SiGe3O8 (space group P3) | DFT-PBE (remark: doubtful) | average nearest-neighbor distance 1.710 Å | c 9.179 Å | avg. distance from Ge to its 4 NNs 1.767 Å
MgZn3O4 (space group P3m1), (11-20) surface, 6.5 Å film | DFT-PBEsol | E_vac − E_VBM 5.92 eV
Mn₂PdNi, film, in (110) orientation,, about 8 Å thick (on the ordered crystal's own axes), with Cr for the outermost Mn | DFT-PBEsol | work function Φ 4.60 eV
SnGe(11-20) (space group R-3m), 6.6 Å film, hydrogen-capped | DFT-PBE | EA 3.97 eV
GeBiSbSe₄ (space group R3m), isolated sheet, 1 layer | DFT (LDA) (remark: doubtful) | E_vac − E_VBM 5.21 eV
Mg₄Zn₂S₃Te₃ (space group Cm) | DFT-PBEsol | bulk modulus B_0 48 GPa
NbWSi4, (010) film, about 12 Å thick ({001} on the underlying tetragonal axes), with As for the outermost Si | DFT-r2SCAN | work function Φ 4.85 eV
CsKTeCl₆ (space group F-43m) | rSCAN | directionally averaged hole effective mass (harmonic mean) 2.400 m_0
FeB-type HfSi (space group Pnma), (100) surface, 3.4 Å film | DFT-PBE | specific surface energy 2.36 J/m2
TaMoN₂ (space group P-6) | DFT (LDA) | D(E) averaged from about 0.4 eV below to about 0.4 eV above E_F 0.490 states/eV per atom
NbW (space group Cmmm) | DFT (LDA) | a 3.186 Å | b-axis lattice constant 4.493 Å | c 4.517 Å | ρ_calc 14.21 g/cm^3 | average nearest-neighbor distance 2.754 Å | minimum distance between any two atoms 2.754 Å
zinc-blende SiGe(110), 4.0 Å film, hydrogen-capped | HSE06@PBE | EA 2.56 eV
InScO3 (space group C2/m) | DFT-PBEsol | minimum distance between any two atoms 1.988 Å
Pb₄Sn₃S₂Se₅ (space group C2), Al_Sn (next to 6 Se), 1 in 6 | DFT-PBEsol | a 7.303 Å | b-axis lattice constant 29.43 Å | c 4.210 Å | ⟨d⟩ from the doped site to its 6 NNs 2.664 Å | relative change in volume per atom -1.454 %
FeB-type YNi | DFT-PBEsol (remark: doubtful: it includes the strain energy of another functional's geometry) | formation energy -0.42 eV/atom
Ca₂Si₃C (space group R32), neutral V_Ca (next to 2 C, 6 Ca and 12 Si), 24-atom cell | DFT (LDA) | D(E) averaged from about 0.4 eV below to about 0.4 eV above E_F 0.301 states/eV per atom